At the PBE0-D3(BJ)/SMD//B3LYP-D4 with no outer waters level, the aqueous conversion of [Ce(SO4)(H2O)7]²⁺ (tricapped trigonal prismatic, singlet, ligand bound by 2 sulfuryl O) to [Ce(SO4)(H2O)6]²⁺ (dodecahedral, singlet, ligand bound by 2 sulfuryl O) (balanced by liquid water; ligand, in any protonation state: sulfate) (remark: not checked against measurements) shows a ΔG°(25 °C) of 1.6 kJ/mol. At the ωB97M-V//r2SCAN+rVV10 level, diethylzinc (DEZ) adsorbed on the bare GaSb(110) surface (coverage 0.63 per nm², reacted: split into ZnC2H5 (on Sb) and C2H5 (on Ga), 1 Zn-C bond opened) (remark: the same calculation in r2SCAN+rVV10 missed its lab check; other products may be lower) shows an energy change on reactive adsorption of the gas-phase molecule (negative if exothermic) of -1.52 eV. At the rev-vdW-DF2//r2SCAN+rVV10 level, the reaction CrCl3* → Cr vacancy + CrCl3(g) at a top Cr atom (originally bonded to 5 F) on 5-fold site on the CrF3(01-12) surface (1.27 nm² surface cell) (remark: not checked against measurements; a state may be metastable; includes a rearrangement of the surface; its electronic state is in doubt) shows an E_des of the etch product of 4.06 eV. According to BEEF-vdW on rescaled rev-vdW-DF2 geometries, H substituting for one Al atom in the outermost atomic layer of Al-terminated RuAl(100) (including vacancy formation, with H sitting at the side of the vacancy) (remark: the same calculation in rev-vdW-DF2 missed its lab check on pure metals) has an E_f(H_Al) with μ_H = ½ E(H2, g) and μ_Al from bulk Al of 1.86 eV and an energy change on moving the impurity to this site from an equivalent site 5.8 Å below the surface of -2.25 eV. At the r2SCAN+rVV10 level, the IrAl(110)/w-ZnO(0001)/IrAl(110) heterostructure under short-circuit boundary conditions (8 cation monolayers, CsCl-structured IrAl epitaxially strained to the film, atomically sharp interfaces, single domain, layers counted from the interface P points away from) (remark: not checked against measurements; the electrode is strained by up to 6.5%; an electrode reconstructed) shows an out-of-plane polar cation–anion displacement in cation layer 1 of 0.59 angstrom, an out-of-plane polar cation–anion displacement in cation layer 2 of 0.63 angstrom, an out-of-plane polar cation–anion displacement in cation layer 3 of 0.63 angstrom, an out-of-plane polar cation–anion displacement in cation layer 4 of 0.63 angstrom, an out-of-plane polar cation–anion displacement in cation layer 5 of 0.63 angstrom and an out-of-plane polar cation–anion displacement in cation layer 6 of 0.63 angstrom. At the r2SCAN level, a defect pair of a substitutional Si impurity at the As site and interstitial H (Si_As–H_i) in cubic boron arsenide (F-43m) (charge 0, Cs symmetry, local vibrational mode: the 8th highest of 9, in a phonon gap) (remark: its lab check passed, but had no case like this) shows a harmonic vibrational frequency shift on substituting ³⁰Si for the defect's ²⁸Si of -5.8 cm-1. According to optB88-vdW//rev-vdW-DF2, the elementary step Mo(N(CH3)2)3(NH3)* → Mo(N(CH3)2)3(NH2)* + H* on the Mo/N-terminated β-Mo2N(001) surface (remark: the same calculation in rev-vdW-DF2 missed its lab check; the barrier may be too low, as DFT didn't follow the whole path) has a reaction barrier measured from the adsorbed reactant of 1.08 eV. At the HSE06 on r2SCAN geometries level, an O atom (bonded to 1 Ga and 3 Zn at 1.87 to 2.14 Å) in non-crystalline Ga-Zn oxide of metal composition Ga:Zn = 1:5 (undefected host, quenched structure no. 5) (remark: such values missed their lab check; a learned potential made the glass) shows a nuclear quadrupole coupling constant C_Q of ¹⁷O of 2.37 MHz.